First-principles data

When an O atom (bonded to 3 Ga; 3.90 Å from the defect) at an O vacancy (charge +2; the missing O was bonded to 4 Ga; nearest metals Ga at 2.1 Å, Ga at 2.1 Å, Ga at 2.3 Å, Ga at 2.4 Å and Ga at 3.1 Å) in Ga2O3 in the amorphous state is calculated with HSE06 on r2SCAN geometries (remark: such values missed their lab check; a learned potential made the glass), the nuclear quadrupole coupling constant C_Q of ¹⁷O is 5.95 MHz.
When an O atom (bonded to 1 In and 2 Ga at 1.87 to 2.12 Å) in amorphous In-Ga-O with In:Ga = 1:5 (pristine, quenched model 4) is calculated with HSE06 on r2SCAN geometries (remark: such values missed their lab check; a learned potential made the glass; the sign means little, as η is near 1), the nuclear quadrupole coupling constant C_Q of ¹⁷O is -3.42 MHz.
We ran r²SCAN on an O atom (bonded to 2 In and 1 Ga; 2.90 Å from the defect) at an O vacancy holding one H (charge -1; as H on metal; the missing O was bonded to 1 In and 2 Ga; nearest metals In at 1.8 Å, Ga at 1.8 Å, Ga at 2.4 Å, Zn at 2.8 Å and In at 2.9 Å) in amorphous In-Ga-Zn-O (In:Ga:Zn = 2:3:1) (remark: such values missed their lab check; a learned potential made the glass; metals trap two of the electrons, and in HSE06 such forms are almost never as stable as charge +1) and found that its nuclear quadrupole coupling constant C_Q of ¹⁷O is 5.48 MHz and its asymmetry parameter of the nuclear quadrupole interaction is 0.20.
When an O atom (bonded to 3 In and 1 Ga; 3.61 Å from the defect) at interstitial H (charge +1; as a hydroxyl; nearest metals In at 2.5 Å, In at 2.6 Å, In at 2.8 Å, Ga at 2.8 Å and In at 3.1 Å) in amorphous In-Ga-O with In:Ga = 2:1 is calculated with HSE06 on r2SCAN geometries (remark: such values missed their lab check; a learned potential made the glass; the sign means little, as η is near 1), the nuclear quadrupole coupling constant C_Q of ¹⁷O is -2.49 MHz.
When an O atom (bonded to 1 Ga and 3 Zn; 3.03 Å from the defect) at an O vacancy (charge 0; the missing O was bonded to 2 Ga and 2 Zn; nearest metals Ga at 1.2 Å, Ga at 1.6 Å, Zn at 2.4 Å, Zn at 2.4 Å and Zn at 3.4 Å) in amorphous Ga-Zn-O with Ga:Zn = 1:1 is calculated with r²SCAN (remark: such values missed their lab check; a learned potential made the glass), the nuclear quadrupole coupling constant C_Q of ¹⁷O is -2.57 MHz and the asymmetry parameter of the nuclear quadrupole interaction is 0.31.
We ran LAK on r2SCAN geometries on an O atom (bonded to 4 Zn; 2.79 Å from the defect) at interstitial H (charge -1; as H on metal; nearest metals Zn at 1.7 Å, Zn at 1.7 Å, Zn at 2.2 Å, Zn at 2.8 Å and Zn at 3.4 Å) in amorphous Ga-Zn-O with Ga:Zn = 1:5 (remark: such values missed their lab check; a learned potential made the glass; usually not the lowest form at this charge) and found that its nuclear quadrupole coupling constant C_Q of ¹⁷O is -1.80 MHz.
When an O atom (bonded to 2 In and 1 Ga; 2.77 Å from the defect) at an O vacancy holding one H (charge -1; as H on metal; the missing O was bonded to 2 Ga; nearest metals Ga at 1.4 Å, Ga at 1.7 Å, Ga at 2.6 Å, In at 2.9 Å and In at 3.5 Å) in amorphous In-Ga-O with In:Ga = 1:2 is calculated with LAK on r2SCAN geometries (remark: such values missed their lab check; a learned potential made the glass; metals trap two of the electrons, and in HSE06 such forms are almost never as stable as charge +1), the nuclear quadrupole coupling constant C_Q of ¹⁷O is 4.76 MHz.
We ran HSE06 on r2SCAN geometries on an O atom (bonded to 3 In; 3.06 Å from the defect) at interstitial H (charge -1; as H on metal; nearest metals In at 1.8 Å, In at 2.2 Å, In at 2.8 Å, In at 3.0 Å and In at 3.3 Å) in amorphous In-Zn-O with In:Zn = 5:1 (remark: such values missed their lab check; a learned potential made the glass; the structure isn't a minimum in HSE06; usually not the lowest form at this charge) and found that its nuclear quadrupole coupling constant C_Q of ¹⁷O is 4.33 MHz.
When an O atom (bonded to 3 In and 1 Zn; 3.42 Å from the defect) at an O vacancy (charge +2; the missing O was bonded to 1 In and 2 Ga; nearest metals Ga at 2.0 Å, In at 2.1 Å, In at 2.8 Å, Ga at 3.0 Å and Ga at 3.1 Å) in amorphous InGaZnO4 quenched at 270 K/ps is calculated with HSE06 on r2SCAN geometries (remark: such values missed their lab check; a learned potential made the glass), the nuclear quadrupole coupling constant C_Q of ¹⁷O is -1.11 MHz.
We ran LAK on r2SCAN geometries on an O atom (bonded to 1 In and 3 Zn; 2.81 Å from the defect) at an O vacancy with one H 4.1 Å away (charge -1; as H on metal; the missing O was bonded to 2 In and 2 Zn; the metals nearest to the vacant site are Zn at 1.6 Å, In at 1.8 Å, In at 2.5 Å, In at 3.1 Å and Zn at 3.3 Å) in amorphous In-Zn-O with In:Zn = 1:1 (remark: such values missed their lab check; a learned potential made the glass; metals trap two of the electrons, and in HSE06 such forms are almost never as stable as charge +1) and found that its nuclear quadrupole coupling constant C_Q of ¹⁷O is 1.87 MHz.
We ran HSE06 on r2SCAN geometries on an O atom (bonded to 4 Zn; 2.56 Å from the defect) at an O vacancy holding one H (charge +1; as H on metal; the missing O was bonded to 4 Zn; nearest metals Zn at 1.7 Å, Zn at 1.9 Å, Zn at 2.1 Å, Zn at 2.4 Å and Zn at 3.4 Å) in amorphous Ga-Zn oxide (Ga:Zn = 1:2) (remark: such values missed their lab check; a learned potential made the glass) and found that its nuclear quadrupole coupling constant C_Q of ¹⁷O is 2.12 MHz.
When an O atom (bonded to 3 In at 2.06 to 2.26 Å) in amorphous In-Ga-Zn-O (In:Ga:Zn = 3:2:1) (pristine, quenched model 8) is calculated with HSE06 on r2SCAN geometries (remark: such values missed their lab check; a learned potential made the glass; the sign means little, as η is near 1), the nuclear quadrupole coupling constant C_Q of ¹⁷O is -5.39 MHz.
We ran r²SCAN on an O atom (bonded to 4 In; 2.99 Å from the defect) at an O vacancy holding two H (charge +2; as one H on metal and a hydroxyl; the missing O was bonded to 3 In and 1 Zn; nearest metals In at 2.1 Å, In at 2.1 Å, In at 2.6 Å, Zn at 2.9 Å and In at 3.2 Å) in amorphous In-Zn-O with In:Zn = 2:1 (remark: such values missed their lab check; a learned potential made the glass) and found that its nuclear quadrupole coupling constant C_Q of ¹⁷O is 1.68 MHz and its asymmetry parameter of the nuclear quadrupole interaction is 0.60.
When an O atom (bonded to 3 In and 1 Zn; 3.78 Å from the defect) at interstitial H (charge +1; as a hydroxyl; nearest metals Zn at 2.4 Å, Zn at 2.5 Å, Zn at 2.5 Å, Zn at 2.6 Å and Zn at 2.6 Å) in amorphous In-Zn-O with In:Zn = 1:5 is calculated with r²SCAN (remark: such values missed their lab check; a learned potential made the glass; includes a lasting rearrangement of the glass; the sign means little, as η is near 1), the nuclear quadrupole coupling constant C_Q of ¹⁷O is -2.55 MHz and the asymmetry parameter of the nuclear quadrupole interaction is 0.97.
We ran LAK on r2SCAN geometries on an O atom (bonded to 3 In; 2.44 Å from the defect) at interstitial H (charge -1; as H on metal; nearest metals Zn at 1.6 Å, In at 1.9 Å, In at 2.3 Å, Zn at 3.0 Å and Zn at 3.5 Å) in amorphous In-Ga-Zn-O (In:Ga:Zn = 3:1:1) (remark: such values missed their lab check; a learned potential made the glass; usually not the lowest form at this charge) and found that its nuclear quadrupole coupling constant C_Q of ¹⁷O is 3.39 MHz.
When an O atom (bonded to 1 Ga and 2 Zn; 3.82 Å from the defect) at an O vacancy (charge 0; the missing O was bonded to 3 Ga; nearest metals Ga at 1.6 Å, Ga at 1.7 Å, Zn at 3.4 Å, Zn at 3.4 Å and Ga at 3.5 Å) in amorphous Ga-Zn-O with Ga:Zn = 2:1 is calculated with HSE06 on r2SCAN geometries (remark: such values missed their lab check; a learned potential made the glass; includes a lasting rearrangement of the glass), the nuclear quadrupole coupling constant C_Q of ¹⁷O is 5.65 MHz.
When an O atom (neighbours Zn at 1.98 Å (which has 4 O), In at 2.12 Å (5 O), In at 2.21 Å (4 O); 3.75 Å from the defect) at an O vacancy holding one H (charge -1; as H on metal; the missing O was bonded to 3 In and 1 Zn; nearest metals In at 2.2 Å, In at 2.2 Å, Zn at 2.3 Å, In at 2.3 Å and In at 3.1 Å) in amorphous In-Zn-O with In:Zn = 1:2 is calculated with HSE06 on r2SCAN geometries (remark: such values missed their lab check; a learned potential made the glass; it may ionize in a larger cell; metals trap two of the electrons, and in HSE06 such forms are almost never as stable as charge +1; the sign means little, as η is near 1), the nuclear quadrupole coupling constant C_Q of ¹⁷O is 4.44 MHz and the asymmetry parameter of the nuclear quadrupole interaction is 0.91.
We ran HSE06 on r2SCAN geometries on an O atom (bonded to 2 Ga and 2 Zn; 3.98 Å from the defect) at an O vacancy holding one H (charge -1; as H on metal; the missing O was bonded to 1 In, 1 Ga and 1 Zn; nearest metals Ga at 1.8 Å, Zn at 2.1 Å, In at 2.6 Å, Zn at 3.0 Å and Ga at 3.2 Å) in amorphous In-Ga-Zn oxide (In:Ga:Zn = 1:2:1) (remark: such values missed their lab check; a learned potential made the glass; it may ionize in a larger cell; metals trap two of the electrons, and in HSE06 such forms are almost never as stable as charge +1) and found that its nuclear quadrupole coupling constant C_Q of ¹⁷O is -1.87 MHz.
When an O atom (bonded to 4 In; 2.91 Å from the defect) at interstitial H (charge -1; as a hydroxyl; nearest metals In at 2.6 Å, In at 2.7 Å, In at 2.7 Å, In at 2.9 Å and In at 2.9 Å) in In2O3 in the amorphous state is calculated with r²SCAN (remark: such values missed their lab check; a learned potential made the glass; metals trap two of the electrons, and in HSE06 such forms are almost never as stable as charge +1; includes a lasting rearrangement of the glass), the nuclear quadrupole coupling constant C_Q of ¹⁷O is -3.13 MHz and the asymmetry parameter of the nuclear quadrupole interaction is 0.63.
We ran r²SCAN on an O atom (bonded to 2 In and 1 Ga; 2.99 Å from the defect) at an O vacancy (charge 0; the missing O was bonded to 3 Ga; nearest metals Ga at 1.4 Å, Ga at 1.9 Å, Ga at 2.3 Å, In at 3.4 Å and Ga at 3.7 Å) in amorphous In-Ga-O with In:Ga = 1:1 (remark: such values missed their lab check; a learned potential made the glass) and found that its nuclear quadrupole coupling constant C_Q of ¹⁷O is 4.63 MHz and its asymmetry parameter of the nuclear quadrupole interaction is 0.83.
When an O atom (bonded to 3 Ga; 2.72 Å from the defect) at interstitial H (charge -1; as H on metal; nearest metals Zn at 1.7 Å, Ga at 1.7 Å, Zn at 2.8 Å, Ga at 3.1 Å and Ga at 3.1 Å) in amorphous Ga-Zn oxide (Ga:Zn = 5:1) is calculated with HSE06 on r2SCAN geometries (remark: such values missed their lab check; a learned potential made the glass; usually not the lowest form at this charge), the nuclear quadrupole coupling constant C_Q of ¹⁷O is 5.63 MHz.
We ran HSE06 on r2SCAN geometries on an O atom (bonded to 3 In and 1 Zn; 3.44 Å from the defect) at interstitial H (charge +1; as a hydroxyl; nearest metals Ga at 2.5 Å, Zn at 2.6 Å, In at 3.0 Å, Zn at 3.0 Å and Zn at 3.1 Å) in amorphous In-Ga-Zn-O (In:Ga:Zn = 1:3:6) (remark: such values missed their lab check; a learned potential made the glass) and found that its nuclear quadrupole coupling constant C_Q of ¹⁷O is -2.96 MHz.
We ran LAK on r2SCAN geometries on an O atom (bonded to 1 In, 1 Ga and 1 Zn; to 2 In, 1 Ga and 1 Zn without the defect; 3.11 Å from the defect) at an O vacancy holding one H (charge +1; as H on metal; the missing O was bonded to 4 In; nearest metals In at 2.1 Å, In at 2.3 Å, In at 2.5 Å, In at 2.6 Å and Ga at 3.3 Å) in amorphous In-Ga-Zn-O (In:Ga:Zn = 4:1:1) (remark: such values missed their lab check; a learned potential made the glass) and found that its nuclear quadrupole coupling constant C_Q of ¹⁷O is 4.26 MHz.
We ran HSE06 on r2SCAN geometries on an O atom (bonded to 1 In and 4 Zn; 3.37 Å from the defect) at an O vacancy (charge +2; the missing O was bonded to 4 Zn; nearest metals Zn at 1.9 Å, Zn at 2.1 Å, Zn at 2.4 Å, Zn at 2.9 Å and Zn at 2.9 Å) in amorphous In-Zn oxide (In:Zn = 1:3) (remark: such values missed their lab check; a learned potential made the glass) and found that its nuclear quadrupole coupling constant C_Q of ¹⁷O is 1.34 MHz.